{"compound": "Si(100)-(2×1):H surface (initially one H per dimer atom) with HCl added at a coverage of 2.5 nm⁻²", "system": "recoil ejection of Cl from the surface, kick along the outward normal to the Cl atom, which has 1 Cl-Si bond to the surface and is outermost, 1.18 nm² cell at 0 K", "method": "RPBE on r²SCAN geometries", "remark": "the same calculation in r2SCAN missed its lab check on differences between elements' cohesive energies", "frozen-atom removal energy (to take neutral Cl far away with every atom frozen) [eV]": 4.25}
{"compound": "β-Si3N4(0001) with 6.0 Cl and 6.0 NH per nm²", "system": "recoil ejection of Cl from the surface, kick along the outward normal to the Cl atom, which has 1 Cl-Si bond to the surface and is outermost, 1.50 nm² cell at 0 K", "method": "r²SCAN+rVV10 on r²SCAN geometries", "remark": "not checked against measurements", "frozen-atom removal energy (to take neutral Cl far away with every atom frozen) [eV]": 4.99}
{"compound": "a-SiO2 surface at a free OH coverage of 1.4 per nm²", "system": "recoil ejection of O from the surface, kick along the outward normal to the O atom, which has 2 O-Si bonds to the surface and lies 0.64 Å below the highest atom, 1.45 nm² cell at 0 K", "method": "r²SCAN+rVV10 on r²SCAN geometries", "remark": "not checked against measurements; a learned potential made the glass", "frozen-atom removal energy (to take neutral O far away with every atom frozen) [eV]": 9.33}
{"compound": "Si0.5Ge0.5(100)-(2×1), with one Cl on each dimer atom", "system": "recoil ejection of GeCl from the surface, kick along the outward normal to the group GeCl as a whole, which has 2 Ge-Ge and 1 Ge-Si bonds to the surface and whose Ge lies 2.05 Å below the highest atom, 1.22 nm² cell at 0 K", "method": "HSE06 on r²SCAN geometries", "remark": "not checked against measurements", "frozen-atom removal energy (to take neutral GeCl far away with every atom frozen) [eV]": 5.11}